First-principles data

compound & case & functional & remark & result \\
\hline
unmodified aluminum (111) & ordered monolayer of the amine C8H19N (R-NH2 → RNH2*, R = octyl), 4.84 molecules per nm², 1 per cell & optB88-vdW on rev-vdW-DF2 geometries & this kind of calculation missed its lab check; such changes were mostly too negative; noisy by about 0.05 eV; a thicker slab binds a little more weakly; its size may be too small, as electrons can leak through the layer & ΔWF upon coating -2.65 eV \\
clean AlN(10-10) surface & ordered monolayer of the alcohol C4H10O (R-OH → RO* + H*, R = butyl, H* on a surface anion), 4.32 molecules per nm², 2 per cell & optB88-vdW on rev-vdW-DF2 geometries & this kind of calculation missed its lab check; such changes were mostly too negative & coating-induced vacuum level shift without band bending -0.18 eV \\
clean θ-TaN(0001) slab terminated in Ta & ordered monolayer of the thiol C4H10S (R-SH → RS* + ½ H2, R = butyl), 4.48 molecules per nm², 1 per cell & rev-vdW-DF2 & this kind of calculation missed its lab check; such changes were mostly too negative & ΔWF upon coating -1.97 eV \\
bare tetragonal SrTiO3(001), SrO-ended & ordered monolayer of the thiol C10H5F17S (R-SH → RS* + H*, R = 1H,1H,2H,2H-perfluorodecyl, H* on a surface anion), 1.65 molecules per nm², 1 per cell & r²SCAN+rVV10 on rev-vdW-DF2 geometries & this kind of calculation missed its lab check; such changes were mostly too negative & coating-induced vacuum level shift without band bending 1.05 eV \\
unmodified nickel (111) & ordered monolayer of the carboxylic acid C7HF5O2 (R-COOH → RCOO* + ½ H2, R = pentafluorophenyl), 3.85 molecules per nm², 2 per cell & rev-vdW-DF2 & this kind of calculation missed its lab check; such changes were mostly too negative & ΔWF upon coating 0.08 eV \\
unmodified copper (100) & ordered monolayer of the phosphonic acid C11H23O3P (R-PO(OH)2 → RPO3H* + ½ H2, R = undec-10-enyl), 3.94 molecules per nm², 1 per cell & optB88-vdW on rev-vdW-DF2 geometries & this kind of calculation missed its lab check; such changes were mostly too negative; noisy by about 0.05 eV & ΔWF upon coating -1.07 eV \\
bare hexagonal La2O3(0001) & ordered monolayer of the amine C8H19N (R-NH2 → RNH2*, R = octyl), 3.74 molecules per nm², 2 per cell & r²SCAN+rVV10 on rev-vdW-DF2 geometries & this kind of calculation missed its lab check; such changes were mostly too negative & coating-induced vacuum level shift without band bending -1.12 eV \\
unpassivated (110) face of rutile-structured GeO2 & ordered monolayer of the phosphonic acid C6H7O3P (R-PO(OH)2 → RPO3H* + H*, R = phenyl, H* on a surface anion), 2.8 molecules per nm², 1 per cell & r²SCAN+rVV10 on rev-vdW-DF2 geometries & this kind of calculation missed its lab check; sensitive to the slab's thickness; such changes were mostly too negative & coating-induced vacuum level shift without band bending -2.64 eV \\